Simulation summary

cubic Laves phase Cr2Ta, Li at the Cr position (Li_{Cr}), 1 in 16 by HSE03 => mean density of states in a window of roughly ±0.4 eV centred on EF 0.528 states/eV per atom
C2CaCoFe [I-4m2, no. 119] by HSE06 => mean density of states in a window of roughly ±0.4 eV centred on EF 0.211 states/eV per atom, G_Hill 87.09 GPa, polycrystalline Young's modulus (Hill) 218.2 GPa, C11 424.2 GPa, C12 92.90 GPa, C13 46.03 GPa